* diamond-cubic Ge, C interstitial defect (C_i), at the measured lattice, charge +1, C2v symmetry, atom: the defect's C, with 3 Ge as neighbours: r2SCAN ωE (stiffest axis, all other atoms clamped) 715 cm-1, Einstein wavenumber along the intermediate principal axis (all other atoms fixed) 700 cm-1, lowest principal Einstein frequency of the atom with the rest of the lattice held fixed 238 cm-1
* 4H-SiC (space group P63mc), Si on C's site next to Ti on Si's site, 4H polytype, charge -1, Cs but nearly C3v symmetry, atom: the defect's Si, with 3 Si and 1 Ti as neighbours: HSE06 at r2SCAN's lattice ωE (stiffest axis, all other atoms clamped) 476 cm-1
* β-Si3N4 (space group P63/m), Ti–H complex (Ti_Si–H_i), charge -1, Cs symmetry, atom: the defect's H, with 1 Ti, 2 Si and 3 N as neighbours: r2SCAN ωE (stiffest axis, all other atoms clamped) 1696 cm-1, Einstein wavenumber along the intermediate principal axis (all other atoms fixed) 1616 cm-1, lowest principal Einstein frequency of the atom with the rest of the lattice held fixed 1351 cm-1
* ferroelectric orthorhombic HfO2, Si–H complex (Si_Hf–H_i), charge +1, C1 symmetry, atom: the defect's H, with 1 O and 1 Hf as neighbours: r2SCAN ωE (stiffest axis, all other atoms clamped) 3350 cm-1, Einstein wavenumber along the intermediate principal axis (all other atoms fixed) 1171 cm-1, lowest principal Einstein frequency of the atom with the rest of the lattice held fixed 556 cm-1
* diamond cubic Si, Ge–F complex (Ge_Si–F_i), charge -1, C3v symmetry, atom: the defect's F, with 1 Si as neighbours: PBEsol at r2SCAN's lattice (remark: may depend on the cell's size and k-points) ωE (stiffest axis, all other atoms clamped) 254 cm-1
* wurtzite GaN (space group P63mc), Li on Ga's site next to Si on Ga's site, charge -1, Cs symmetry, atom: the defect's Si, with 4 N as neighbours: r2SCAN (remark: further local modes may be missing) ωE (stiffest axis, all other atoms clamped) 584 cm-1, Einstein wavenumber along the intermediate principal axis (all other atoms fixed) 523 cm-1, lowest principal Einstein frequency of the atom with the rest of the lattice held fixed 515 cm-1
* Si2N2O (space group Cmc21), C on N's site, charge +1, C1 symmetry, atom: the defect's C, with 3 Si as neighbours: r2SCAN ωE (stiffest axis, all other atoms clamped) 866 cm-1, Einstein wavenumber along the intermediate principal axis (all other atoms fixed) 845 cm-1, lowest principal Einstein frequency of the atom with the rest of the lattice held fixed 470 cm-1
* alpha-Al2O3, N–H complex (N_O–H_i), charge 0, C1 symmetry, atom: the defect's H, with 1 N as neighbours: r2SCAN ωE (stiffest axis, all other atoms clamped) 3285 cm-1, Einstein wavenumber along the intermediate principal axis (all other atoms fixed) 1234 cm-1, lowest principal Einstein frequency of the atom with the rest of the lattice held fixed 871 cm-1
* α-quartz SiO2, B–C complex (B_Si–C_O), charge +1, C1 symmetry, atom: the defect's B, with 2 O and 1 C as neighbours: r2SCAN ωE (stiffest axis, all other atoms clamped) 1215 cm-1, Einstein wavenumber along the intermediate principal axis (all other atoms fixed) 1033 cm-1, lowest principal Einstein frequency of the atom with the rest of the lattice held fixed 610 cm-1
* cubic Cu2O (space group Pn-3m), H–H complex (H_i–H_i), charge 0, C1 symmetry, atom: the defect's H nearest to O, with 1 O as neighbours: r2SCAN (remark: the structure may be metastable in r2SCAN; the defect has a further local mode, which wasn't calculated) ωE (stiffest axis, all other atoms clamped) 3272 cm-1, Einstein wavenumber along the intermediate principal axis (all other atoms fixed) 909 cm-1, lowest principal Einstein frequency of the atom with the rest of the lattice held fixed 529 cm-1
* HfZrO4 (space group Pc), Al on Hf's site next to interstitial H, polar orthorhombic phase, Hf and Zr in alternate (001) planes, charge 0, C1 symmetry, atom: the defect's H, with 1 O, 1 Zr and 1 Hf as neighbours: r2SCAN ωE (stiffest axis, all other atoms clamped) 3389 cm-1, Einstein wavenumber along the intermediate principal axis (all other atoms fixed) 1065 cm-1, lowest principal Einstein frequency of the atom with the rest of the lattice held fixed 600 cm-1
* c-In2O3, Si-for-In substitution (Si_In), charge +1, S6 symmetry, atom: the defect's Si, with 6 O as neighbours: r2SCAN (remark: further local modes may be missing) ωE (stiffest axis, all other atoms clamped) 428 cm-1, Einstein wavenumber along the intermediate principal axis (all other atoms fixed) 427 cm-1, lowest principal Einstein frequency of the atom with the rest of the lattice held fixed 393 cm-1
* tungstenite (WS2) (space group P63/mmc), H–H complex (H_i–H_i), 2H polytype, at the measured lattice, charge 0, C2h symmetry, atom: the other of the defect's two H, with 1 H as neighbours: r2SCAN ωE (stiffest axis, all other atoms clamped) 2967 cm-1, Einstein wavenumber along the intermediate principal axis (all other atoms fixed) 600 cm-1, lowest principal Einstein frequency of the atom with the rest of the lattice held fixed 459 cm-1
* monoclinic ZrO2 (space group P21/c), interstitial N, charge +2, C1 symmetry, atom: the defect's N, with 2 O and 3 Zr as neighbours: r2SCAN ωE (stiffest axis, all other atoms clamped) 911 cm-1, Einstein wavenumber along the intermediate principal axis (all other atoms fixed) 755 cm-1, lowest principal Einstein frequency of the atom with the rest of the lattice held fixed 289 cm-1
* h-BN (space group P63/mmc), vacancy–H complex (Vac_B–H_i), at the measured lattice, charge -1, C2v symmetry, atom: the defect's H, with 1 N as neighbours: r2SCAN ωE (stiffest axis, all other atoms clamped) 3146 cm-1, Einstein wavenumber along the intermediate principal axis (all other atoms fixed) 1202 cm-1, lowest principal Einstein frequency of the atom with the rest of the lattice held fixed 880 cm-1
* w-AlN, N-on-Al antisite defect (N_Al), charge +2, C3v symmetry, atom: the defect's N, with 4 N as neighbours: RPBE at r2SCAN's lattice ωE (stiffest axis, all other atoms clamped) 628 cm-1